Computed values

compound, space group, case, theory, remark, result, measured
Nb2Sc2C3 (001), P4/mmm, -, r²SCAN, -, surface energy 1.4 J m⁻², -
SnO2, Pbcn, temperature: 300, "Boltzmann equation in PET-MAD, on a structure that the potential relaxed and DFT didn't", -, "ratio of coherences' conductivity κ_C to total lattice thermal conductivity at 300 K (Boltzmann equation, machine-learned force field) 0.98 %; 4ph share of the total scattering rate of heat-carrying phonons at 300 K (phonon BTE with an ML potential) 2.4 %; phonon mean free path at 50% cumulative lattice thermal conductivity at 300 K (BTE, machine-learning potential) 98.2 nm; MLIP lattice thermal conductivity in the a direction at 300 K from the phonon BTE 27.20 W/(m·K); κ_lat along the b axis at 300 K from the phonon Boltzmann equation with a machine-learned potential 25.23 W/(m·K); κ_L,c(300 K) from MLIP + phonon BTE 31.15 W/(m·K)", "SnO2 (rutile, P42/mnm): thermal conductivity = 55 W/(m K) (in the basal plane); SnO2 (tetragonal, P42/mnm): thermal conductivity = 51.4 W/(m K) (single crystal, along c, 298 K, laser flash)"
ZnSi2S, R3m, -, HSE, -, mean atomic volume 20 Å³/atom, -
NiCo3B2 (001), Pma2, -, r²SCAN, -, surface energy 3.0 J m⁻², -
pseudobrookite Ti2MgO5 (001), -, -, r²SCAN, -, surface energy 0.8 J m⁻², -
Sn3Co4YSb9, R3, "temperature: 300, bands: hse06, carriers: electrons, doping: 19", perturbation theory (r²SCAN), -, electronic dielectric constant supplied to AMSET 37.8, -
Mo3TiSr4O12, P4/mmm, "wavelength: 633, thickness: 10", r²SCAN, -, "difference in reflectivity between polarization directions at a wavelength of 633 nm 17 points; volume-normalized absorption cross-section of a small spherical particle in water, averaged over λ = 400–700 nm 29.5 μm² per μm³; volume-normalized absorption cross-section of a small spherical particle in water, averaged over λ = 700–1350 nm 10.7 μm² per μm³; ⟨ε_2^inter⟩ (λ = 800–2500 nm) 21.4", -
HfMnRbF7, Cmcm, -, r²SCAN+U, -, E_f -3.6 eV per atom, -
V4Nb5O12, Pm, -, r²SCAN+U, -, calculated density 6.00 g/cm3; energy relative to competing phases 35 meV per atom, -
Cd3Li2Cl8, C2/m, -, r²SCAN, -, calculated density 3.40 g/cm3; energy relative to competing phases 14 meV per atom; atomization energy per atom 2.87 eV per atom, -
Au2Pd5O8, C222, -, r²SCAN, -, net spin moment 0.0 μB/atom, -
BiGa3, Pbcm, -, "r²SCAN+rVV10, for the best-conducting or the mean polarisation", -, energy of the first plasmon for the polarisation of highest conductivity or averaged over polarisations 13.81 eV, -
BeRh2O4, Fd-3m, -, r²SCAN, -, electronic dielectric permittivity ε_el (r2SCAN meta-GGA) 6.96, -
Ge4Si5O18, C2, -, r²SCAN, -, electronic dielectric permittivity ε_el (r2SCAN meta-GGA) 2.60, -
wurtzite BeTe (10-10), -, -, r²SCAN, -, surface energy 0.4 J m⁻², -
TiMgNd2O6, P21/c, -, HSE, 4f levels left out, calculated energy gap 5.1 eV, -
Sc2PbSe4, P2/m, -, HSE, -, calculated energy gap 1.9 eV, -
PbGe5O12, P-31m, "bands: hse06, direction: fastest, kelvin: 300, field: 300, length: 50, alpha: 0.46", "ensemble Monte Carlo (on r²SCAN's valleys corrected by HSE06, with an input set by hand)", "with an input chosen by hand, still rising where the simulation ends", maximum electron drift velocity 2.84 10⁷ cm/s, -
Ir2SnBaO6, P63/m, -, HSE, -, mean atomic volume 16 Å³/atom, -
AlIn4Li2As3Se4, I-4m2, -, r²SCAN+rVV10, -, calculated density 4.77 g/cm3; energy relative to competing phases 30 meV per atom; atomization energy per atom 3.46 eV per atom, -
Sb2O3F3, Amm2, -, r²SCAN+rVV10, -, shear modulus μ 27 GPa; Young's modulus E 72 GPa, -
NbInBr6, P312, -, r²SCAN+rVV10, -, mean atomic volume 32 Å³/atom, -
CdAl2GeN4, Pmn21, -, r²SCAN+rVV10, -, bulk modulus K 190 GPa, -
Cr3O4, I41/amd, -, "harmonic phonons (r²SCAN+U, with PBEsol+U's Born charges)", -, "minimum Γ-point optical phonon frequency using r2SCAN with a Hubbard U correction (imaginary modes negative) 99 cm^-1; highest Γ-point phonon frequency without LO-TO splitting (r2SCAN+U) 653 cm^-1; r2SCAN+U frequency of the lowest cell-doubling zone-boundary phonon (imaginary modes listed as negative) 73 cm^-1; largest imaginary phonon frequency (r2SCAN+U, reported as negative, 0 if none) 0 cm^-1; highest r2SCAN+U phonon frequency 664 cm^-1; mean phonon wavenumber at the r²SCAN+U level 389 cm^-1", -